Simulation summary

With r2SCAN, we obtain for HfO7P2 (Pnnm) a r2SCAN gap without the coupling of 5.58 eV.
With r2SCAN, we obtain for Al4LaNi2Sc (Amm2) a mean Bader charge (La) of 1.24 e, a mean Bader charge (Sc) of 1.51 e, a mean Bader charge (Ni) of -2.99 e and a mean Bader charge (Al) of 0.81 e.
Calculations on Zn2InAl2 (I4/mmm) with r2SCAN yield a quadrupole coupling size (In) of 29.9 MHz, a highest NQR line (In) of 4.98 MHz, a field gradient Vzz (Al) of 0.67 ×10²¹ V/m², a field gradient's asymmetry (Al) of 0.00, a quadrupole coupling size (Al) of 2.38 MHz and a highest NQR line (Al) of 0.715 MHz.
Calculations on ordered Zr2In0.5Al0.5C (P-6m2) with r2SCAN yield an absorption of a small sphere in water (400 to 700 nm) of 15 μm²/μm³ and an absorption of a small sphere in water (700 to 1350 nm) of 5.8 μm²/μm³.